Computed values

crystal; space group; theory; real part of the dielectric function at 633 nm; ε2 at 633 nm
orthorhombic Sr2Pd3Ge5; Ibam; r2SCAN; -7.0; 13
Tb6Ni2Ga; Immm; r2SCAN; -4.0; 20
rhombohedral Sr2NiZn; R3m; r²SCAN+rVV10; -7.2; 11
tetragonal La2ZnBi4; P-4m2; r²SCAN+rVV10; 8.2; 16
tetragonal ScZrCu4Al2; P4/mmm; r2SCAN; -0.15; 15
orthorhombic Ba2Cu2In; Cmmm; r2SCAN; -4.1; 12
tetragonal La4Sb3Te; I4/mmm; r²SCAN+rVV10; 10; 8.5
tetragonal SrCaLa2Ni; P4/mmm; r2SCAN; -6.7; 17